Computed values

formula	symmetry	method	volume [Å³ per atom]
molybdenum diphosphide (MoP₂)	C2/m, monoclinic	AM05	14.2